optB86b-vdW predicts that Ba4PBiO (space group I4mm) has a calculated smallest direct gap of 0.600 eV.
When unstrained GaN (zincblende, F-43m) is measured, the band gap is 3.23 eV (298 K). DFT (LDA) gives cubic gallium(III) nitride (+2.4% shear strain between [110] and [001]) a calculated smallest direct gap of 1.647 eV.
DFT-HSE06 gives MgCd2WO6 (space group R3) a calculated smallest direct gap of 4.096 eV.
QSGW predicts that ZrSSe (space group P21/m) has a calculated smallest direct gap of 1.875 eV.
LAK predicts that Mg2CdZn2Se5 (space group R3m) (+1% biaxial strain in the (0001) plane) has a calculated smallest direct gap of 2.098 eV.
TPSSh predicts that Tl2ZrF6 (space group P-3m1) (at 7.5 GPa) has a calculated smallest direct gap of 5.641 eV.
HISS gives SrTiSi2O7 (space group Cmcm) (-0.75% uniaxial strain along [001]) a calculated smallest direct gap of 6.945 eV, an energy relative to the unstrained cell of 0.608 meV/atom and a uniaxial stress, positive in tension of -2.097 GPa.
DFT-HSE06 gives ScAl2N3 (space group Imm2) a calculated smallest direct gap of 3.770 eV.